formula & symmetry & case & functional & remark & formation energy [eV] \\
\hline
ZrSnS$_3$Se & P3m1, trigonal & neutral Va$_{Se}$, 24-atom supercell, referenced to the pure elements & r2SCAN+D3(BJ) & - & 1.72 \\
Sn$_2$GeSiO$_8$ & Cmm2, orthorhombic & neutral Va$_{O}$ (site 3 of 4), 24-atom supercell, referenced to the pure elements & PBE & - & 3.40 \\
ScZrGa$_2$Ge$_2$ & Amm2, orthorhombic & neutral Sc$_{Ge}$ (next to 4 Ga, 2 Ge, 4 Sc and 2 Zr), 36-atom supercell, referenced to the pure elements & LDA & doubtful: it includes the strain energy of another functional's geometry & 0.10 \\
HfSnSe$_4$ & P-3m1, trigonal & neutral H$_{i}$, 24-atom supercell, referenced to the pure elements & PBE & doubtful: it includes the strain energy of another functional's geometry & 0.79 \\
Al$_3$S$_4$ & Fd-3m, cubic & neutral Va$_{Al}$ (4-fold site), 56-site supercell, μ_Al at the Al-rich limit & r2SCAN & doubtful: it includes the strain energy of another functional's geometry & -3.15 \\
wurtzite zinc monoxide & - & neutral Cu$_{i}$, 36-site supercell, μ_Zn at the Zn-rich limit & PET-OMat-S (machine-learned potential) & - & 3.25 \\
GaBP$_2$ & R3m, rhombohedral & neutral P$_{Ga}$, 28-atom supercell, referenced to the pure elements & rSCAN & doubtful: it includes the strain energy of another functional's geometry & 1.62 \\
germanium carbide & P-6m2, hexagonal & neutral Va$_{Ge}$, 36-site supercell, μ_Ge at the Ge-rich limit & PBE & doubtful: it includes the strain energy of another functional's geometry & 2.63 \\
GeBiTe$_2$ & R-3m, rhombohedral & neutral Va$_{Bi}$, 28-atom supercell, referenced to the pure elements & PBE & doubtful: it includes the strain energy of another functional's geometry & -1.00 \\
MoVSSe₃ & No. 156 & neutral vanadium on the molybdenum site, 24-atom supercell, referenced to the pure elements & MACE-MPA-0 (machine-learned potential) & doubtful: it includes the strain energy of another functional's geometry & -0.01 \\
2H-carborundum & - & neutral F$_{i}$, 48-site supercell, μ_Si at the Si-rich limit & LDA & doubtful: it includes the strain energy of another functional's geometry & 1.41 \\
ScInSi$_2$O$_7$ & C2, monoclinic & neutral Va$_{O}$ (site 2 of 4), 33-atom supercell, referenced to the pure elements & MACE-MPA-0 (machine-learned potential) & - & 5.23 \\
BiSb$_3$Se$_3$Te$_3$ & - & neutral Se$_{Sb}$ (next to 1 Se and 5 Te) in a sheet, 20-atom supercell, referenced to the pure elements & PBEsol+D3(BJ) & doubtful: it includes the strain energy of another functional's geometry & 1.28 \\
Ba2SrTi3O9 & Pmm2 & neutral O vacancy (site 5 of 6), 30-atom cell, from the pure elements & r2SCAN & doubtful: it includes the strain energy of another functional's geometry & 5.98 \\
TaNb$_5$AsP$_5$ & Cm, monoclinic & neutral P$_{i}$, 36-atom supercell, referenced to the pure elements & PBEsol & doubtful & 2.63 \\
C15 yttrium dialuminide & - & neutral B$_{i}$, 24-site supercell, μ_Y at the Y-rich limit & MACE-MPA-0 (machine-learned potential) & - & 2.00 \\
Ti$_2$AgIn & P4mm, tetragonal & neutral In$_{Ti}$ (next to 2 Ag, 4 In and 8 Ti), 32-atom supercell, referenced to the pure elements & PET-MAD-S 1.6 (machine-learned potential) & - & 0.45 \\
Na2O & Fm-3m & neutral Na vacancy, 48-atom cell, O-rich & r2SCAN & - & 0.68 \\
TaMoS$_2$Se$_2$ & P-6m2, hexagonal & neutral Cu$_{i}$, 24-atom supercell, referenced to the pure elements & PBE & doubtful: it includes the strain energy of another functional's geometry & 0.44 \\
sinoite (disilicon dinitride oxide) & - & neutral Va$_{Si}$, 30-atom supercell, referenced to the pure elements & r2SCAN & doubtful: it includes the strain energy of another functional's geometry & 13.11 \\
InGa$_2$Al$_3$As$_6$ & Pm, monoclinic & neutral Cu$_{i}$, 24-atom supercell, referenced to the pure elements & LDA & doubtful: it includes the strain energy of another functional's geometry & 1.55 \\
Li$_5$ScN$_2$Te & P4/mmm, tetragonal & neutral Li$_{i}$, 36-atom supercell, referenced to the pure elements & LDA & - & -0.16 \\
Ge3Si3N8 & R-3m & neutral Ge vacancy (4-fold site), 28-atom cell, from the pure elements & MACE-MPA-0 (machine-learned potential) & - & 5.50 \\
2H-MoTe2 & P63/mmc & neutral Te vacancy, 24-atom cell, Mo-rich & LDA & - & 2.76 \\
Hg$_3$SeTe$_2$ & P3m1, trigonal & neutral Va$_{Te}$ (site 1 of 2), 24-atom supercell, referenced to the pure elements & LDA & doubtful: it includes the strain energy of another functional's geometry & 2.27 \\
Cu$_2$AlGaS$_4$ & I-4, tetragonal & neutral Va$_{Cu}$ (site 2 of 2), 32-atom supercell, referenced to the pure elements & MACE-MPA-0 (machine-learned potential) & - & 0.50 \\
NbWS$_4$ & P-6m2, hexagonal & neutral Va$_{S}$ (next to 3 Nb), 24-atom supercell, referenced to the pure elements & vdW-DF-C09 & doubtful: it includes the strain energy of another functional's geometry & 3.15 \\
marcasite-type copper diselenide & - & neutral Cu$_{Se}$, 24-site supercell, μ_Se at the Se-rich limit & r2SCAN & doubtful: it includes the strain energy of another functional's geometry & 1.38 \\
ZrMoN$_2$ & P-6m2, hexagonal & neutral C$_{i}$, 32-atom supercell, referenced to the pure elements & SevenNet-l3i5 (machine-learned potential) & - & 0.32 \\
ZrO2 & Pca21 & neutral Zr vacancy, 24-atom cell, O-rich & PBEsol & - & 5.70 \\
In$_3$NAsSb & P3m1, trigonal & neutral Va$_{N}$, 24-atom supercell, referenced to the pure elements & PBE+D3 & doubtful: it includes the strain energy of another functional's geometry & -0.83 \\
HfCo$_2$ & Fd-3m, cubic & neutral H$_{i}$, 24-site supercell, μ_Hf at the Hf-rich limit & r2SCAN & doubtful: it includes the strain energy of another functional's geometry & 0.51 \\